{"compound": "C4H4O4Pb", "space_group": "P21/c, no. 14", "method": "r2SCAN+rVV10", "electron effective mass [m_0]": 1.50}
{"compound": "BaCa2Cl8Mn", "space_group": "P2/m, no. 10", "method": "r2SCAN+U+rVV10", "electron effective mass [m_0]": 3.10}
{"compound": "CsLiHfF6", "space_group": "P-31c", "method": "r²SCAN", "electron effective mass [m_0]": 0.61}
{"compound": "RbKHgSe", "space_group": "F-43m", "method": "r2SCAN+rVV10", "electron effective mass [m_0]": 0.45}
{"compound": "AgCs2CuF6", "space_group": "I4/mmm, no. 139", "method": "r²SCAN", "electron effective mass [m_0]": 1.50}
{"compound": "Cl2NpO", "space_group": "Immm, no. 71", "method": "r2SCAN+rVV10", "electron effective mass [m_0]": 12.00}
{"compound": "phenakite-type Li2O4Se", "method": "r²SCAN", "electron effective mass [m_0]": 0.75}
{"compound": "CsSrCl3", "space_group": "P4/mbm", "method": "r2SCAN+rVV10", "electron effective mass [m_0]": 0.42}
{"compound": "BiLiO4Pt2", "space_group": "P4/nmm, no. 129", "method": "r²SCAN", "electron effective mass [m_0]": 0.37}
{"compound": "BiCsKNa", "space_group": "P-3m1, no. 164", "method": "r2SCAN+rVV10", "electron effective mass [m_0]": 0.14}
{"compound": "AcCl6KLi2", "space_group": "R3, no. 146", "method": "r2SCAN+rVV10", "electron effective mass [m_0]": 0.72}
{"compound": "RbCu2BrCl2", "space_group": "P21/m", "method": "r2SCAN+rVV10", "electron effective mass [m_0]": 0.47}
{"compound": "AlMoO6V", "space_group": "P42nm, no. 102", "method": "r2SCAN+U", "electron effective mass [m_0]": 4.10}
{"compound": "Ca5CdO6", "space_group": "C2/m", "method": "r²SCAN", "electron effective mass [m_0]": 0.44}
{"compound": "K2O8P2RbTb", "space_group": "P-3m1, no. 164", "method": "r²SCAN", "electron effective mass [m_0]": 0.49}
{"compound": "AlBr4Cl6HN3P3", "space_group": "P-1, no. 2", "method": "r2SCAN+rVV10", "electron effective mass [m_0]": 27.00}
{"compound": "RbAu(SeO4)2", "space_group": "P-1", "method": "r²SCAN", "electron effective mass [m_0]": 12.00}
{"compound": "Tl2(HF2)2F", "space_group": "P-1", "method": "r²SCAN", "electron effective mass [m_0]": 2.20}
{"compound": "CsSrBr3", "space_group": "Pnma", "method": "r2SCAN+rVV10", "electron effective mass [m_0]": 0.36}
{"compound": "ordered Bi2Te1.5Se1.5", "space_group": "Cm, no. 8", "method": "HSE06 + SOC", "electron effective mass [m_0]": 0.20}
{"compound": "Cu3NaO2", "space_group": "Ibam, no. 72", "method": "r²SCAN", "electron effective mass [m_0]": 1.40}
{"compound": "Br5LiPu", "space_group": "C2/c, no. 15", "method": "r2SCAN+rVV10", "electron effective mass [m_0]": 14.00}
{"compound": "InMgO4V", "space_group": "C2/m, no. 12", "method": "r2SCAN+U", "electron effective mass [m_0]": 6.80}
{"compound": "NaGeAs3", "space_group": "P21/m", "method": "r2SCAN+rVV10", "electron effective mass [m_0]": 0.21}
{"compound": "Rb3Ca2Br7", "space_group": "I4/mmm", "method": "r2SCAN+rVV10", "electron effective mass [m_0]": 0.39}
{"compound": "LiRb2Se4V", "space_group": "Fddd, no. 70", "method": "r2SCAN+rVV10", "electron effective mass [m_0]": 1.90}
{"compound": "Cs2FeH6Li", "space_group": "P-3m1, no. 164", "method": "r²SCAN", "electron effective mass [m_0]": 5.40}
{"compound": "Cr2IO4P", "space_group": "P21/c, no. 14", "method": "r2SCAN+U", "electron effective mass [m_0]": 6.50}
{"compound": "Rb2GaB5O10·4H2O", "space_group": "C2221, no. 20", "method": "r²SCAN", "electron effective mass [m_0]": 0.58}
{"compound": "NaLaS2", "space_group": "R-3m", "method": "r2SCAN+rVV10", "electron effective mass [m_0]": 0.66}
{"compound": "Cl7GeRb3", "space_group": "P4/mbm, no. 127", "method": "r2SCAN+rVV10", "electron effective mass [m_0]": 1.60}
{"compound": "BrClH2O2V2", "space_group": "P3m1, no. 156", "method": "r2SCAN+U+rVV10", "electron effective mass [m_0]": 1.20}